Simulation summary

OH-terminated m-HfO$_2$(-111) (terminal OH: 2.3 nm⁻², bridging OH: 2.3 nm⁻²), surface O atom (bonded to 2 Hf, and to Ru of the adsorbate; 0.7 Å below the adsorbate-free surface's top heavy atom) beside the adsorbed product of the step O-H* + Ru(EtCp)2 → O-Ru(EtCp)* + EtCpH, 0.76 nm⁻² coverage by r2SCAN ΔSCF on r2SCAN+rVV10 geometries (remark: its lab check passed, but had no case like this; the product may have lower forms) → core-level O 1s binding energy (from the vacuum level of the adsorbate-free surface, calibrated to one measured line) 534.78 eV, core-level O 1s binding-energy shift (relative to the substrate's own line) -0.42 eV, initial-state part of the O 1s shift (relative to the substrate's own line) -0.26 eV, final-state (screening) part of the O 1s shift (relative to the substrate's own line) -0.16 eV
clean Pt(111) surface, surface Pt atom (bonded to 9 Pt, and to C of the adsorbate; 0.2 Å above the adsorbate-free surface's top heavy atom; one of 2 alike) beside the adsorbed product of the step Ru(dmbd)(CO)3 → Ru(dmbd)(CO)2* + CO* (dmbd = 2,3-dimethylbutadiene), 0.94 nm⁻² coverage by PBEsol ΔSCF on r2SCAN+rVV10 geometries (remark: its lab check passed, but had no case like this; the program warned about the relaxation's electronic state; the product may have lower forms) → core-level Pt 4f7/2 binding energy (from the Fermi level, calibrated to one measured line) 71.59 eV, core-level Pt 4f7/2 binding-energy shift (relative to the substrate's own line) 0.53 eV